Computed values

Task: estimate the DFT-PBEsol result for tetragonal AlNi$_2$Pd (space group P4/mmm).
Answer: polycrystalline longitudinal sound velocity 6.003 km s⁻¹, speed of sound (shear waves, polycrystal) 3.143 km s⁻¹ and Debye temperature derived from elastic moduli 456.2 K

Task: estimate the hybrid DFT (HSE06) result for IrPdO4 (space group Cmmm).
Answer: polycrystalline longitudinal sound velocity 6.444 km s⁻¹, speed of sound (shear waves, polycrystal) 3.213 km s⁻¹ and Debye temperature derived from elastic moduli 489.7 K

Q: What does DFT-PBEsol give for MgZr3O (space group Pm-3m)?
A: The polycrystalline longitudinal sound velocity is 5.340 km s⁻¹, the speed of sound (shear waves, polycrystal) is 2.280 km s⁻¹ and the Debye temperature derived from elastic moduli is 293.7 K.

Task: estimate the DFT-PBEsol result for cubic As$_3$BiIn$_4$ (space group P-43m).
Answer: polycrystalline longitudinal sound velocity 3.600 km s⁻¹, speed of sound (shear waves, polycrystal) 1.915 km s⁻¹ and Debye temperature derived from elastic moduli 203.9 K

Q: What does PET-OMAD-S (machine-learned potential) give for cubic Ba$_3$InO (space group Pm-3m)?
A: The polycrystalline longitudinal sound velocity is 3.105 km s⁻¹, the speed of sound (shear waves, polycrystal) is 1.673 km s⁻¹ and the Debye temperature derived from elastic moduli is 174.9 K.

Q: What does PET-OMAD-S (machine-learned potential) give for cubic RuSn (space group Pm-3m)?
A: The polycrystalline longitudinal sound velocity is 4.919 km s⁻¹, the speed of sound (shear waves, polycrystal) is 2.547 km s⁻¹ and the Debye temperature derived from elastic moduli is 334.9 K.

Task: estimate the DFT-PBEsol result for rhombohedral N$_8$Si$_3$Zr$_3$ (space group R-3m).
Answer: polycrystalline longitudinal sound velocity 8.141 km s⁻¹, speed of sound (shear waves, polycrystal) 4.005 km s⁻¹ and Debye temperature derived from elastic moduli 605.3 K

Q: What does DFT-PBEsol give for tetragonal FeNiRh (space group I4mm)?
A: The polycrystalline longitudinal sound velocity is 5.862 km s⁻¹, the speed of sound (shear waves, polycrystal) is 3.147 km s⁻¹ and the Debye temperature derived from elastic moduli is 459.4 K.

Task: estimate the DFT-PBEsol result for In6As5N (space group P31m).
Answer: polycrystalline longitudinal sound velocity 4.134 km s⁻¹, speed of sound (shear waves, polycrystal) 2.161 km s⁻¹ and Debye temperature derived from elastic moduli 244.4 K

Q: What does PET-OMAD-S (machine-learned potential) give for rock-salt PbSe (space group Fm-3m)?
A: The polycrystalline longitudinal sound velocity is 3.027 km s⁻¹, the speed of sound (shear waves, polycrystal) is 1.609 km s⁻¹ and the Debye temperature derived from elastic moduli is 175.4 K.
In the lab, it shows a longitudinal speed of sound of 3220 m/s (NaCl type), a transverse speed of sound of 1760 m/s, or 1.76 km/s (NaCl type) and a Debye temperature of 138 K (200 K, calorimetric).

Q: What does DFT-PBEsol give for monoclinic CdMgSe$_2$TeZn (space group C2)?
A: The polycrystalline longitudinal sound velocity is 3.825 km s⁻¹, the speed of sound (shear waves, polycrystal) is 1.857 km s⁻¹ and the Debye temperature derived from elastic moduli is 206.2 K.

Task: estimate the DFT-PBEsol result for monoclinic AlNi (space group C2/m).
Answer: polycrystalline longitudinal sound velocity 6.707 km s⁻¹, speed of sound (shear waves, polycrystal) 3.613 km s⁻¹ and Debye temperature derived from elastic moduli 525.4 K

Task: estimate the DFT-PBEsol result for orthorhombic C$_3$SiTaTi (space group Imm2).
Answer: polycrystalline longitudinal sound velocity 7.897 km s⁻¹, speed of sound (shear waves, polycrystal) 4.614 km s⁻¹ and Debye temperature derived from elastic moduli 711.2 K

Task: estimate the PET-OMat-S (machine-learned potential) result for cubic HfMoTiZn (space group F-43m).
Answer: polycrystalline longitudinal sound velocity 4.380 km s⁻¹, speed of sound (shear waves, polycrystal) 1.891 km s⁻¹ and Debye temperature derived from elastic moduli 247.0 K

Task: estimate the DFT-PBEsol result for Nb10MnRe (space group I4/mmm).
Answer: polycrystalline longitudinal sound velocity 5.391 km s⁻¹, speed of sound (shear waves, polycrystal) 2.474 km s⁻¹ and Debye temperature derived from elastic moduli 325.1 K

Task: estimate the DFT (r2SCAN) result for CaMg3Te4 (space group Pm-3m).
Answer: polycrystalline longitudinal sound velocity 4.359 km s⁻¹, speed of sound (shear waves, polycrystal) 2.579 km s⁻¹ and Debye temperature derived from elastic moduli 279.9 K